Simulation summary

bare Al(111), surface Al atom (bonded to 9 Al, and to O of the adsorbate; 0.2 Å above the adsorbate-free surface's top heavy atom; one of 2 alike) beside intact adsorbed hexafluoroacetylacetone (enol), coverage 0.91 per nm²; r2SCAN+rVV10; d_min(Al–Al) 2.80 Å; largest bonded Al–Al distance 2.98 Å; Al–O(ads) bond length 1.80 Å